At the PBEsol ΔSCF on r²SCAN+rVV10 geometries level, a surface Ni atom (bonded to 4 Si, and to 2 C of the adsorbate; 0.2 Å above the adsorbate-free surface's top heavy atom) beside reacted Pt(MeCp)Me3 (split into C2H6Pt (on Ni and Si), C6H7 (on Ni and Si) and CH3 (on Si)) on bare NiSi(010), in the setting Pnma, whose b is the shortest axis (coverage 0.89 per nm²) (remark: its lab check passed, but had no case like this; the thin slab distorts; the surface is metastable, as it has a lower form; its calibration, in a metal, may not carry over; other products may be lower) shows a Ni 2p3/2 core-level binding energy (CLBE, Fermi-level reference, aligned to one measured peak) of 852.96 eV.